Computed values

Formula	Functional	Remark	Result
VSe2–1L-SnO interface	r2SCAN+rVV10	-	unrelaxed W_sep 0.239 J m-2; equilibrium interlayer distance d_eq 3.61 Å; work function Φ of the contact 5.21 eV; change in vacuum level upon adsorption of the 2D material -0.324 eV
monolayer BiOI on TiN(100)	r2SCAN+rVV10	-	unrelaxed W_sep 0.533 J m-2; equilibrium interlayer distance d_eq 3.21 Å; work function Φ of the contact 2.84 eV; change in vacuum level upon adsorption of the 2D material 1.14 eV
Td-WTe2–1L-PtSe2 interface	r2SCAN+rVV10	-	unrelaxed W_sep 0.257 J m-2; equilibrium interlayer distance d_eq 3.41 Å; work function Φ of the contact 4.69 eV; change in vacuum level upon adsorption of the 2D material 0.200 eV
monolayer ZrSe3 on Cd(0001)	r2SCAN+rVV10	the sheet didn't stay whole	unrelaxed W_sep 0.848 J m-2; equilibrium interlayer distance d_eq 3.11 Å; work function Φ of the contact 3.90 eV; change in vacuum level upon adsorption of the 2D material 1.34 eV
Cu(111)–1L-SnSe2 interface	r2SCAN+rVV10	-	unrelaxed W_sep 1.81 J m-2; equilibrium interlayer distance d_eq 2.06 Å; work function Φ of the contact 4.96 eV; change in vacuum level upon adsorption of the 2D material 0.0514 eV
monolayer phosphorene on 1T-TaSe2	r2SCAN+rVV10	-	unrelaxed W_sep 0.302 J m-2; equilibrium interlayer distance d_eq 3.41 Å; work function Φ of the contact 4.84 eV
Ag(100)–1L-Bi2Se3 interface	r2SCAN+rVV10	-	unrelaxed W_sep 0.822 J m-2; equilibrium interlayer distance d_eq 2.46 Å; work function Φ of the contact 4.33 eV; change in vacuum level upon adsorption of the 2D material 0.225 eV
TiS2–1L-MoS2 interface	r2SCAN+rVV10	-	unrelaxed W_sep 0.282 J m-2; equilibrium interlayer distance d_eq 3.30 Å; work function Φ of the contact 5.98 eV; change in vacuum level upon adsorption of the 2D material -0.158 eV